DFT results

We ran r²SCAN on SrAl3Si (strontium aluminum silicide) in #107 and found that its bulk modulus is 61 GPa.
We ran r²SCAN+U+rVV10 on Cu5O2(AsO4)2 in P-1 and found that its bulk modulus is 99 GPa.
When S4 Si1 Zn2 in #121 is calculated with r²SCAN+rVV10, the bulk modulus is 54 GPa.
When C-type Lu2O3 is calculated with r²SCAN, the bulk modulus is 163 GPa. When it is measured, the bulk modulus is 139.74 GPa (Mn2O3 type, polycrystal, 293 K, adiabatic, 96% dense, resonance).
When Cd16 Hg15 Mn1 O16 Se16 in #1 is calculated with r²SCAN, the bulk modulus is 61 GPa.
When ZnBe2Te3 (zinc beryllium telluride) in #9 is calculated with r²SCAN+rVV10, the bulk modulus is 58 GPa.
When Heusler Ru2NbGa in #225 is calculated with r²SCAN, the bulk modulus is 252 GPa.
When La3Mg7Sn4 in C2/m is calculated with r²SCAN+rVV10, the bulk modulus is 52 GPa.
We ran r²SCAN+rVV10 on PbSn4Te5 (lead tin telluride) in #139 and found that its bulk modulus is 46 GPa.
We ran r²SCAN on the Cu-Al-Pb compound Cu5Al5Pb2 in #65 and found that its bulk modulus is 89 GPa.
When the Gd-Rh-Tl compound Gd3Rh2Tl3 in #189 is calculated with r²SCAN, the bulk modulus is 79 GPa.
We ran r²SCAN on K2Zn3O4 in C2/c and found that its bulk modulus is 60 GPa.
When the Sm-Fe-Co compound SmFeCo in #74 is calculated with r²SCAN, the bulk modulus is 99 GPa.
We ran r²SCAN on WC-type ZrS in P-6m2 and found that its bulk modulus is 147 GPa.
We ran r²SCAN+U on orthorhombic LuCrO3 and found that its bulk modulus is 214 GPa.
When the Zr-Nb-Ga compound Zr3Nb2Ga3 in #193 is calculated with r²SCAN, the bulk modulus is 137 GPa.